Simulation summary

TaNb3V2C6 (C2/m), (100) surface, 4.6 Å film; DFT (r2SCAN); electronic density of states near the Fermi level (within about 0.2 eV) 0.627 states/eV per atom
Fe, slab cut parallel to the (111) plane, thickness ≈ 7 Å, Ni substituted for the outermost Fe; LDA (VWN); electronic density of states near the Fermi level (within about 0.2 eV) 1.313 states/eV per atom; spin polarization near E_F -13.92 %; maximum local spin moment 2.548 Bohr magnetons
VTiTaC₃ (I4mm, #107), (110) face, 4.3 Å thick film; DFT-PBE; electronic density of states near the Fermi level (within about 0.2 eV) 0.454 states/eV per atom
FeB-type TiSi (Pnma), (100) surface, 9.8 Å film; DFT-PBE; electronic density of states near the Fermi level (within about 0.2 eV) 0.583 states/eV per atom
FeNiB (Ima2, #46), (010) face, 10.0 Å thick film; DFT (LDA); electronic density of states near the Fermi level (within about 0.2 eV) 0.908 states/eV per atom; spin polarization near E_F -42.51 %; maximum local spin moment 2.470 Bohr magnetons
Nb, (110) film, about 9 Å thick, with Au for the outermost Nb; WC; electronic density of states near the Fermi level (within about 0.2 eV) 0.884 states/eV per atom
LuGa₃, slab cut parallel to the (111) plane, roughly 10 angstroms thick; LDA (VWN) (remark: doubtful); electronic density of states near the Fermi level (within about 0.2 eV) 0.457 states/eV per atom
Li₂F (P3̄m1, #164), (112̄0) face, 7.2 Å thick film; DFT-PBE; electronic density of states near the Fermi level (within about 0.2 eV) 0.199 states/eV per atom
TiNbCN (P3m1, #156); vdW-DF-cx; electronic density of states near the Fermi level (within about 0.2 eV) 0.717 states/eV per atom; avg. Fermi velocity v_F 2.495 10⁵ m/s
gamma-TiCu (P4/nmm), (110) surface, 4.4 Å film; DFT-PBE; electronic density of states near the Fermi level (within about 0.2 eV) 1.226 states/eV per atom
Ni₂Au₃Al₃ (P4mm, #99), (110) face, 9.2 Å thick film; DFT (r2SCAN) (remark: doubtful); electronic density of states near the Fermi level (within about 0.2 eV) 0.410 states/eV per atom
D019 Ni₃Sn, (0001) face, 4.2 Å thick film; WC; electronic density of states near the Fermi level (within about 0.2 eV) 1.417 states/eV per atom
ZrTiSi₂ (P2₁/m, #11), (010) face, 5.6 Å thick film; DFT-PBEsol; electronic density of states near the Fermi level (within about 0.2 eV) 0.539 states/eV per atom
LuTe (P6₃/mmc, #194); rVV10; electronic density of states near the Fermi level (within about 0.2 eV) 0.792 states/eV per atom; avg. Fermi velocity v_F 4.005 10⁵ m/s
GeC (Imm2); vdW-DF-cx (remark: doubtful); electronic density of states near the Fermi level (within about 0.2 eV) 0.318 states/eV per atom
AgNiCuAl (P4mm, #99), (110) face, 4.1 Å thick film; DFT (r2SCAN) (remark: doubtful); electronic density of states near the Fermi level (within about 0.2 eV) 0.447 states/eV per atom
CoNiGeSi (Pmn21), (010) surface, 15.8 Å film; DFT-PBE; electronic density of states near the Fermi level (within about 0.2 eV) 0.637 states/eV per atom
SnP, slab cut parallel to the (100) plane, roughly 12 angstroms thick; WC; electronic density of states near the Fermi level (within about 0.2 eV) 0.326 states/eV per atom
TaNb₃O₈ (Cmmm, #65), (100) face, 6.9 Å thick film; DFT-PBEsol; electronic density of states near the Fermi level (within about 0.2 eV) 0.374 states/eV per atom
white tin (Sn), (101) face, 11.3 Å thick film; DFT-PBEsol; electronic density of states near the Fermi level (within about 0.2 eV) 0.471 states/eV per atom
γ-MoNi₃, (100) face, 4.2 Å thick film; PW91; electronic density of states near the Fermi level (within about 0.2 eV) 0.900 states/eV per atom
L10 NiZn (P4/mmm, #123), (110) face, 7.7 Å thick film; WC (remark: doubtful); electronic density of states near the Fermi level (within about 0.2 eV) 0.518 states/eV per atom
CsCl-type LiAg (Pm-3m), (110) surface, 8.8 Å film; DFT-PBEsol (remark: doubtful); electronic density of states near the Fermi level (within about 0.2 eV) 0.318 states/eV per atom
Al, (001) face, 8.0 Å thick film; DFT (LDA) (remark: doubtful); electronic density of states near the Fermi level (within about 0.2 eV) 0.470 states/eV per atom
TaTe₂ (P6₃/mmc, #194); PBE+D3(BJ); electronic density of states near the Fermi level (within about 0.2 eV) 0.750 states/eV per atom
EuCo₂As₂ (I4/mmm, #139), (101) face, 11.1 Å thick film; DFT-PBEsol (remark: doubtful); electronic density of states near the Fermi level (within about 0.2 eV) 1.166 states/eV per atom; spin polarization near E_F 54.66 %
Fe₃Sn (P6₃/mmc, #194); DFT-PBEsol; electronic density of states near the Fermi level (within about 0.2 eV) 0.642 states/eV per atom; spin polarization near E_F -8.04 %; maximum local spin moment 2.208 Bohr magnetons [experiment: ordered moment = 2.27 μB (D0_19, for Fe, 77 K)]
MoP2 (C2/m), (100) surface, 3.7 Å film; DFT (LDA); electronic density of states near the Fermi level (within about 0.2 eV) 0.647 states/eV per atom
Ti, slab cut parallel to the (101̄0) plane, thickness ≈ 13 Å, Ta substituted for the outermost Ti; DFT (r2SCAN); electronic density of states near the Fermi level (within about 0.2 eV) 1.273 states/eV per atom
TiTaN₂ (P3̄m1, #164), (101̄0) face, 5.1 Å thick film; DFT-PBEsol; electronic density of states near the Fermi level (within about 0.2 eV) 0.690 states/eV per atom
PtInGa (F4̄3m, #216), (110) face, 6.6 Å thick film; DFT-PBE (remark: doubtful); electronic density of states near the Fermi level (within about 0.2 eV) 0.635 states/eV per atom
GeSiCSn (R3m, #160); DFT-PBE; electronic density of states near the Fermi level (within about 0.2 eV) 0.045 states/eV per atom